Calculated properties

- a-InGaZnO4 at a low density of 5.24 g/cm³, Ga atom (bonded to 4 O; 2.42 Å from the defect) at interstitial H (charge +1; as a hydroxyl; nearest metals Ga at 2.4 Å, Ga at 2.5 Å, Ga at 2.5 Å, Ga at 2.6 Å and Zn at 2.8 Å): LAK on r2SCAN geometries (remark: such values missed their lab check; a learned potential made the glass) C_Q(⁷¹Ga) -9.9 MHz